First-principles data

Mo5Si3 in C2/c, substitutional gold impurity at the molybdenum site (AuMo) (6-fold site), 1 in every 20 substituted by vdW-DF2 => density of states N(E) averaged over approximately E_F ± 0.4 eV 0.684 states/eV per atom
In6AlGaPtO8 in F-43m by SevenNet-l3i5 (machine-learned potential) => isotropic aggregate V_S 2.209 km s⁻¹, elastic Debye temperature θ_D 298.6 K
Sc3Ir2Ga3 in P31m, neutral Ir-on-Ga antisite, 24-atom cell by PBEsol => density of states N(E) averaged over approximately E_F ± 0.4 eV 0.635 states/eV per atom
Mo3Cr in Pm-3n by r²SCAN => density of states N(E) averaged over approximately E_F ± 0.4 eV 0.674 states/eV per atom
CsYMnBr6 in P312, (11-20) surface, 3.5 Å film by LDA => VBM depth below vacuum 5.6 eV
Ba2YS3, (010) surface slab, roughly 13 angstroms thick, using the ordered phase's crystallographic axes by SOGGA => density of states N(E) averaged over approximately E_F ± 0.2 eV 0.394 states/eV per atom
Cd2HgZn3Se6 in Cm, Bi substituting for Se (next to 1 Cd, 2 Hg and 1 Zn), 1 in 18 by HSE06 => calculated maximum gap around the Fermi energy 0.541 eV, calculated HOMO-LUMO gap 0.000 eV
V2W in P-3m1, (10-10) slab, thickness t = 7.3 Å by r²SCAN => E_surf 3.1 J/m2
AgNCS in P21/m by r2SCAN+D3(BJ) => ρ_calc 3.792 g/cm³, mean nearest-neighbour distance 1.600 Å, a-axis length 4.121 Å, unit-cell parameter b 6.283 Å, lattice parameter c 5.930 Å, conventional unit-cell parameter β 108.8 deg [observed: AgNCS (C2/c): density = 3.746 g/cm³]
Ag2Sn3Se8 in C2/m by HSE06 (remark: doubtful: it includes the strain energy of another functional's geometry) => formation energy -0.2 eV per atom
Sr2Pt2Pd2P3 in I-4m2 by HSE06 => calculated energy band gap 0.0 eV
RhCu8 in I4/mmm, (110) surface, 16.1 Å film by LDA (remark: doubtful: it includes the strain energy of another functional's geometry) => E_surf 2.2 J/m2